gaseous TiCl(NH3), name: amminechlorotitanium by binary-encounter-Bethe (BEB) theory on G0W0 levels//ωB97X-D3(BJ) (remark: not checked against measurements; a ground state's spin is unsure) -> total electron-impact ionization cross section at 50 eV 12.8 Å², total electron-impact ionization cross section at 70 eV 13.0 Å², total electron-impact ionization cross section at 100 eV 12.4 Å², total electron-impact ionization cross section at 200 eV 9.65 Å², total electron-impact ionization cross section at 500 eV 5.63 Å², total electron-impact ionization cross section at 1000 eV 3.40 Å²